How well do first-principles methods describe FeOCl-type ScOCl (Pmmn)?

### Formation energy
| source | value | notes |
|---|---|---|
| measured | -957.3 kJ/mol, or -3.307 eV/atom | formation enthalpy, 298 K |
| HSE06 | -3.16 eV/atom | calculated |